trimethyl(pyrrolidino)silane adsorbed on dried amorphous SiO2, with strained, exposed Si and 1.4 free OH per nm² (coverage 0.69 × 10¹⁴ cm⁻², molecular state) was studied in HSE06-D3//r²SCAN+rVV10 (remark: the same calculation in r2SCAN+rVV10 missed its lab check; one small patch, and a learned potential made the glass; the surface is metastable, as it has a lower form), where its ΔE_ads (negative means binding) equals -1.92 eV. The reaction Si-H* + Si2H6 → Si-SiH2(SiH3)* + H2 on Si0.5Ge0.5(100)(2×1) at 1 ML H coverage (one H on each dimer atom) (surface cell area 1.22 nm², p = 10 Pa) was studied in transition-state theory on HSE06-D3(BJ)//r²SCAN+rVV10 (remark: r2SCAN+rVV10 missed its lab check on sticking probabilities; one random arrangement of the alloy; other bonds change too; with estimated vibrations), where its log10[k(250 °C)/s⁻¹] for the adsorbed precursor state reacting equals -8.2. An O atom (bonded to 1 In, 1 Ga and 1 Zn; 3.83 Å from the defect) at an O vacancy (charge 0; the missing O was bonded to 2 In and 1 Zn; nearest metals In at 1.6 Å, In at 2.3 Å, Ga at 2.8 Å, Zn at 2.9 Å and Ga at 3.4 Å) in amorphous In-Ga-Zn oxide (In:Ga:Zn = 3:2:1) was studied in LAK on r²SCAN geometries (remark: such values missed their lab check; a learned potential made the glass), where its oxygen-17 quadrupolar coupling C_Q equals -4.76 MHz. Within r2SCAN, an In atom (bonded to 5 O; to 6 O without the defect; 2.66 Å from the defect) (the higher in shift of 2 such) at an O vacancy (charge +2; the missing O was bonded to 4 In; nearest metals In at 2.4 Å, Ga at 2.4 Å, In at 2.6 Å, In at 2.7 Å and In at 2.7 Å) in a-In–Ga–Zn–O with cation ratio In:Ga:Zn = 3:1:1 (remark: not checked against measurements; a learned potential made the glass; the structure isn't a minimum in HSE06; without the cell's charged background, about 0.2 eV higher per unit of positive charge; with the core hole its sign may differ) is found to have an initial-state contribution to the In 1s binding energy shift from the average over In atoms in the defect-free film of 0.65 eV and an initial-state contribution to the In 1s binding energy shift, referenced to the same atom with no defect present of 0.41 eV. initially bare α-Al2O3(0001), after replacing 7.3 O per nm² by 2 Cl each (1.37 nm² cell) was studied in HSE06//r²SCAN+rVV10 (remark: a rebuilt layer, which a real surface needn't reach), where its valence band maximum of the slab relative to vacuum equals -8.96 eV and its conduction band minimum of the slab relative to vacuum equals -4.97 eV. SiF4 adsorbed on β-Si3N4(0001) with 6.0 NH2 and 6.0 NH per nm² (coverage 0.67 per nm², intact) was studied in rev-vdW-DF2//r²SCAN+rVV10 (remark: not checked against measurements), where its ΔE_ads (negative means binding) equals -0.62 eV. monoclinic (P21/c) HfO2 with Sn on 18.8% of the cation sites (stress-free, one quasi-random Hf26Sn6O64 cell) was studied in PBEsol, where its mean static k value at fixed strain equals 18.6, its lowest principal static dielectric constant at constant strain equals 15.0, its intermediate principal static dielectric constant (strain-clamped) equals 18.9 and its highest principal static k value at fixed strain equals 21.7. Within LC-ωPBE-D3(BJ)/SMD//B3LYP-D4, the reaction of Si(CH3)(OH)2–NHSiH3 (model compound for SiCN) with HF and the H3O⁺ ion that cleaves the Si–N linkage in water (3 extra explicit H2O, [preassociated etchant] = 1 M, associative mechanism) (remark: this method missed its lab check; ωB97M-V's Si-N barriers are far below those from measured etch rates) is found to have a Gibbs free energy barrier at 25 °C (largest rise from the reactants or any preceding minimum) of 23.8 kJ/mol and a log10 of the reaction rate per bond in 1/s from the Eyring equation at 25 °C with the preassociated etchant complex at 1 M of 8.6. Mn at the Σ9 (221)[1-10] symmetric tilt grain boundary in fcc Ir (substitutional at Ir site, 4.51 solute atoms/nm²) was studied in PBEsol + Landauer transport (remark: the same calculation in r2SCAN missed its lab check on pure metals' clean boundaries; what a magnetic solute adds depends strongly on the functional; may not be converged), where its specific resistance, ↑ spin channel only equals 1.27 fΩ m² and its spin-resolved specific resistance (spin down) equals 1.76 fΩ m². the elementary step C2H5* → C2H4* + H* on the Si-terminated (011) surface of MnP-type RhSi (axes b < a < c) was studied in optB88-vdW//rev-vdW-DF2 (remark: the same calculation in rev-vdW-DF2 missed its lab check), where its Ea from the adsorbed reactant equals 1.41 eV. pseudomorphic Nb on W(100) was studied in rev-vdW-DF2 (remark: the same calculation in r2SCAN+rVV10 missed its lab check on wetting; the program warned about an electronic state), where its binding energy per atom of the first monolayer relative to free atoms (positive = bound) equals 8.17 eV. gaseous AlMe(nBu) (name: butyl(methyl)aluminium) was studied in CCSD(T)//ωB97X-D3(BJ), where its adiabatic ionization energy equals 5.66 eV. Within ωB97M-V/C-PCM//B3LYP-D4, rupture of the Si–O bond of Si(OH)3-OSi(OH)3 (a molecular model of SiO2) by F⁻-assisted water attack in aqueous medium (extra explicit waters: 3, etchant: 1 M, mechanism: associative) (remark: this method missed its lab check; in ωB97M-V/SMD it lies below a neighboring minimum, so is no barrier from that side) is found to have a G_rel of the Si–O bond-forming, H-transfer transition state TS1 (25 °C, zero at separated reactants) of 51.7 kJ/mol. the aqueous cleavage of the Al-Sb bond of Al(OH)2(H2O)-SbH2 (a cluster model of AlSb) by water (3 further explicit waters, in pure water, hydrolysis) was studied in B3LYP-D4/C-PCM (remark: this method missed its lab check; the metal has fewer neighbors than in many solids, so may react far more easily than its film; the metal may hold too few waters; ωB97M-V's barriers on metals are below measured ones), where its Gibbs free energy rise ΔG (25 °C, between the two barrier-defining points of ωB97M-V) equals 38.0 kJ/mol. the wurtzite polymorph of Al0.67Sc0.33N with P substituting for 8.33 of every 100 anions (σ = 0, single SQS configuration, Al32Sc16P4N44) was studied in r²SCAN+rVV10, where its crystal volume per cation-sublattice site equals 24.26 Å^3, its c/a axial ratio equals 1.535 and its u_avg (wurtzite internal parameter) equals 0.3949. originally adsorbate-free Si(100) with buckled dimer rows in p(2×2) order, with 1.7 Br nm⁻² added by adsorption (cell area 1.18 nm²) was studied in HSE06//r²SCAN+rVV10 (remark: r2SCAN+rVV10 missed its lab check on level shifts), where its highest occupied energy level in the top half of the slab with respect to vacuum equals -5.75 eV and its lowest unoccupied state in the upper half of the slab, referenced to the vacuum level equals -4.84 eV.